Q: What does DFT-r2SCAN give for TaPt<sub>5</sub> (space group Cmmm, orthorhombic)?
A: The N(E) within ~0.2 eV of E<sub>F</sub> is 0.692 states/eV per atom.

Task: estimate the DFT-HSE06 result for BaAl2Si2O8 (space group P-3).
Answer: heat of formation -3.2 eV per atom
Experimentally, BaAl2Si2O8 (phase not stated) has a formation enthalpy of -4222.1 kJ/mol, or -3.3661 eV/atom (298 K).

Q: What does MACE-MPA-0+D3(BJ) (machine-learned potential) give for IBr (iodine monobromide) (space group P2<sub>1</sub>/c, monoclinic)?
A: The atomic volume is 39 Å³ per atom.

Q: What does DFT-PBEsol give for WMoRuNi (space group Pmmm, orthorhombic)?
A: The N(E) within ~0.2 eV of E<sub>F</sub> is 0.588 states/eV per atom, the Fermi-surface average of v<sub>F</sub> is 4.978 10⁵ m/s, the G<sub>Hill</sub> is 133.0 GPa, the E<sub>VRH</sub> is 347.2 GPa, the direction-averaged Drude plasma frequency is 6.065 eV and the direction-averaged resistivity scaling figure of merit (ρ<sub>0λ</sub>) is 8.020 10⁻¹⁶ Ω m².

Task: estimate the DFT-r2SCAN result for BaAl<sub>2</sub>C<sub>2</sub> (space group P-3m1, trigonal) (on the lattice of SrAl2C2).
Answer: mean nearest-neighbor separation 2.221 Å and average distance from the Ba site to its 18 nearest neighbors 3.204 Å

Q: What does r²SCAN+D3(BJ) give for Mg2GaPN4 (space group Pmn21) (+1.6% biaxial strain in the (001) plane, other dimensions held)?
A: The strain energy is 7.190 meV/atom and the average of the two in-plane principal stresses (tension taken as positive) is 6.387 GPa.

Q: What does DFT-HSE06 give for TaNb<sub>2</sub>Rh<sub>3</sub> (space group P4/mmm, tetragonal)?
A: The N(E) within ~0.2 eV of E<sub>F</sub> is 0.650 states/eV per atom.

Task: estimate the DFT-HSE06 result for W<sub>2</sub>IrPt (space group P4/mmm, tetragonal).
Answer: N(E) within ~0.2 eV of E<sub>F</sub> 0.316 states/eV per atom and Fermi-surface average of v<sub>F</sub> 7.991 10⁵ m/s

Task: estimate the PET-OMAD-S (machine-learned potential) result for Sr<sub>4</sub>SnS<sub>5</sub> (space group I4/mmm, tetragonal).
Answer: elastic modulus C<sub>44</sub> 21.18 GPa, Hill-averaged Poisson ratio 0.257, speed of sound (longitudinal, polycrystalline) 4.866 km s⁻¹, polycrystalline shear wave velocity 2.783 km s⁻¹ and Debye temperature from elastic wave velocities 310.4 K

Task: estimate the BEEF-vdW result for MgLuZn (space group P-62m, hexagonal) (on the lattice of MgLaZn).
Answer: N(E) within ~0.2 eV of E<sub>F</sub> 0.818 states/eV per atom

Q: What does MACE-MPA-0+D3(BJ) (machine-learned potential) give for YPSe<sub>4</sub> (space group P-1, triclinic) (at 1 GPa)?
A: The atomic volume is 25 Å³ per atom.

Task: estimate the DFT-HSE06 result for Ga3AlPAs3 (space group P3m1) (-2% biaxial strain in the (0001) plane).
Answer: calculated minimum direct energy gap 1.894 eV, strain energy 10.52 meV/atom and average of the two in-plane principal stresses (tension taken as positive) -3.903 GPa